## fourth transition state in the aqueous cleavage of the Si-O bond of Si(CH3)(OH)2-OSi(OH)3 (a cluster model of a low-k organosilicate) by HF with H3O⁺, 3 further explicit waters, etchant at 1 mol/L, its parts already together, associative path; at this point: Si-O breaks
B3LYP-D4/C-PCM results
interatomic distance r(Si-O) for the bond to the departing group: 2.250 Å
magnitude of the unstable-mode frequency: 83 1/cm

## interstitial H in amorphous In-Ga-Zn oxide (In:Ga:Zn = 3:1:2)
r2SCAN results
remark: a learned potential made the glass; the activation energy is too high, to judge by measurements
standard deviation over samples of the long-range migration barrier from the deepest site, charge +1: 0.19 eV

## decomposition of surface-bound SiHOC(CH₃)(CHC(CH₃)(O)) to adsorbed acetylacetonate and adsorbed SiH on cobalt (0001), acac: acetylacetonate
harmonic transition-state theory on rev-vdW-DF2 results
remark: this method missed its lab check on barriers
log10 of the forward rate constant in s⁻¹ at 200 °C: 5.6
log10 of the forward rate constant in s⁻¹ at 300 °C: 6.8
log10 of the forward rate constant in s⁻¹ at 400 °C: 7.7
log10 of the backward rate constant in site⁻¹ s⁻¹ at 300 °C and unit coverages: 8.6

## gas-phase dissociative ionization e⁻ + SeMe(NCO) → Se(NCO)⁺ + CH3 + 2 e⁻
r2SCAN-D4//ωB97X-D3(BJ) results
remark: not checked against measurements
thermochemical threshold E_th(0 K): 11.35 eV

## amorphous In-Zn mixed oxide with a molar In-to-Zn ratio of 1:3, O atom (bonded to 2 In and 3 Zn; 2.65 Å from the defect) at interstitial H (charge +1; as a hydroxyl; nearest metals Zn at 2.5 Å, In at 2.6 Å, Zn at 2.6 Å, Zn at 2.6 Å and Zn at 2.6 Å)
r2SCAN results
remark: such values missed their lab check; a learned potential made the glass
C_Q(¹⁷O): -2.01 MHz
η (EFG): 0.82

## Mn at the Σ27 (115)[1-10] symmetric tilt grain boundary in fcc Cu, substitutional at Cu site, 3.01 solute atoms/nm²
r2SCAN + Landauer transport results
remark: this method missed its lab check on pure metals' clean boundaries; may depend on the cell's size; what a magnetic solute adds depends strongly on the functional; may not be converged; the boundary changed form in its last relaxation
Δγ_GB (specific resistance change from the clean GB): 0.077 fΩ m²
resistance-area product: 0.199 fΩ m²
mean electron reflection probability: 18.3 %
Landauer–Büttiker conductance per unit area: 0.9224 ×10¹⁵ S/m²

## Mn_6/ML-WS₂ (ML = monolayer), lowest-energy 3D or upright configuration
r2SCAN+rVV10 results
shortest Mn-Mn distance in the cluster: 2.59 Å
shortest distance to a surface S atom: 2.26 Å
sum of the Bader charges of the cluster atoms: 1.69 e
sum of the Hirshfeld spin moments of the cluster atoms: 3.2 μB
cluster–substrate binding energy excluding the relaxation of the detached cluster (positive = bound): 3.16 eV

## the gas-phase dissociative electron attachment e⁻ + SiHClI2 → SiHClI⁻ + I
CCSD(T)//ωB97X-D3(BJ) results
remark: not checked against measurements
thermochemical threshold E_th(0 K): 0.40 eV

## orthorhombic-phase (100) Hf₀.₅Zr₀.₅O₂ on top of a-Al₂O₃, O atom (bonded to 2 Al at 1.79 to 1.92 Å and 1 Zr at 2.22 Å; 1.0 Å into the amorphous Al2O3 from the interface) in a stack
PBEsol ΔSCF on HSE06 geometries results
remark: atoms' shifts narrowly missed their lab check; one small model of the interface; the alloy is an ordered stand-in; includes this model's interface dipole
O 1s binding energy minus its mean value inside the orthorhombic Hf₀.₅Zr₀.₅O₂: 0.08 eV
initial-state part of the O 1s shift (relative to the mean line inside the orthorhombic Hf0.5Zr0.5O2): -0.46 eV
final-state (screening) part of the O 1s shift (relative to the mean line inside the orthorhombic Hf0.5Zr0.5O2): 0.54 eV

## Mg_In-H complex near the a-HfO₂/a-In₂O₃ interface, at a depth of 3.0 Å in amorphous In₂O₃ from interface 1
HISS results
remark: one site in one model; its depth differs with its charge; the same calculation in HSE06 missed its lab check
(+2/0) charge transition level above the VBM of amorphous In₂O₃: 1.92 eV

## elementary step CH₃CH(CH₃)O* → CH₃CHCH₃* + O* on the Al-terminated (110) surface of γ-TiAl
harmonic transition-state theory on rev-vdW-DF2 results
remark: this method missed its lab check on barriers
log10 of the forward rate constant in s⁻¹ at 200 °C: 4.7
log10 of the forward rate constant in s⁻¹ at 300 °C: 6.3
log10 of the forward rate constant in s⁻¹ at 400 °C: 7.4
log10 of the backward rate constant in site⁻¹ s⁻¹ at 300 °C and unit coverages: -2.1

## F_O in amorphous In-Ga-Zn-O (In:Ga:Zn = 1:3:6), O site originally coordinated by two Ga (1.87, 1.92 Å), Zn (2.02 Å) and In (2.42 Å), E_F at the CBM, referenced to ½F₂ and ½O₂
HSE06 (relaxed in HSE06) results
remark: a learned potential made the glass; not checked against measurements; one site in one model; may include the glass's own relaxation
E_f (q = +1): -0.17 eV